Calculated properties

When a film of GaP(100) on BiOCl(001) is calculated with r2SCAN+rVV10, the interfacial work of separation is 0.474 J/m2, the shortest nearest-neighbor distance across the interface is 2.82 Å and the interface dipole potential is 0.205 eV. We ran r2SCAN+rVV10 on a film of Ta(110) on hexagonal BN(0001) (remark: this method failed a lab check: work of separation) and found that its interfacial work of separation is 0.472 J/m2. We ran r2SCAN+rVV10 on a film of Si(110) on SrCu2O2(100) and found that its interfacial work of separation is 1.45 J/m2, its shortest nearest-neighbor distance across the interface is 1.70 Å and its interface dipole potential is 1.88 eV. When a film of Pd5B2(201) on TeO2(101) is calculated with r2SCAN+rVV10 (remark: this method failed a lab check: work of separation), the interfacial work of separation is 1.33 J/m2. When a film of hexagonal MoS2(0001) on SrSi6N8(010) is calculated with r2SCAN+rVV10, the interfacial work of separation is 0.305 J/m2, the shortest nearest-neighbor distance across the interface is 3.10 Å and the interface dipole potential is 0.0530 eV. When Fm-3m NiSi2(110) on P-1 In4Sn3O12(100) is calculated with r2SCAN+rVV10 (remark: this method failed a lab check: work of separation), the interfacial work of separation is 1.34 J/m2. When a film of Au(110) on Sr2Ta2O7(010) is calculated with r2SCAN+rVV10 (remark: this method failed a lab check: work of separation), the interfacial work of separation is 0.733 J/m2. When a film of SnS2(0001) on K2S3(110) is calculated with r2SCAN+rVV10, the interfacial work of separation is 0.272 J/m2, the shortest nearest-neighbor distance across the interface is 3.17 Å and the interface dipole potential is 1.37 eV. We ran r2SCAN+rVV10 on Fm-3m LiCl(100) on Fd-3m Ca2Ta2O7(110) and found that its interfacial work of separation is 0.615 J/m2, its shortest nearest-neighbor distance across the interface is 1.92 Å and its interface dipole potential is 0.335 eV. When a film of TiO2(100) [P4_2/mnm] on AlAs(100) is calculated with r2SCAN+rVV10, the interfacial work of separation is 0.967 J/m2, the shortest nearest-neighbor distance across the interface is 1.77 Å and the interface dipole potential is -0.0255 eV. We ran r2SCAN+rVV10 on a film of CaF2(110) on RbLaO2(10-14), fit 3 and found that its interfacial work of separation is 0.960 J/m2, its shortest nearest-neighbor distance across the interface is 2.35 Å and its interface dipole potential is 0.933 eV. When a film of Ir(111) on InN(0001)B, fit 2 is calculated with r2SCAN+rVV10 (remark: this method failed a lab check: work of separation), the interfacial work of separation is 2.89 J/m2.